Calculated properties

Task: estimate the DFT-r2SCAN result for Mn7Co (I4/mmm).
Answer: calculated energy gap 0.00 eV

Task: estimate the rVV10 result for C20H8Cl4N2 (P21/c) (at 1 GPa).
Answer: calculated energy gap 0.34 eV